Calculated properties

Compound	Space group	System	Theory	Remark	Result
Fe2Pd3Pt3	Fmmm	-	r²SCAN	not the ground state	mean density of states in a window of roughly ±0.4 eV centred on EF 0.731 states/eV per atom; spin polarization around the Fermi energy -36.85 %; largest single-site spin moment (m_max) 3.572 μB; orbital contribution to the magnetic moment of the most magnetic element 0.071 μB; ΔH_mix relative to FePd3 (Pm-3m) and FePt3 (Pm-3m) -14.65 meV atom⁻¹
wurtzite TeZn	-	P-for-Te substitution, 1 in every 18 substituted	r2SCAN+SOC	doubtful: it includes the strain energy of another functional's geometry	energy of substitution 1.07 eV
Al2NP	Pmc21	C substituting for P, 6.25% C	r²SCAN	-	unit-cell parameter a 3.421 Å; cell length b 6.046 Å; c-axis length 5.606 Å; average bond length at the dopant site (4 nearest neighbors) 1.992 Å; relative change in mean atomic volume -1.718 %
Ag2Co5Ni	No. 8	neutral Ag vacancy (next to 2 Ag and 11 Co), vs. pure elements, 24 atoms/cell	GGA-PBEsol	-	defect formation enthalpy ΔHf 1.11 eV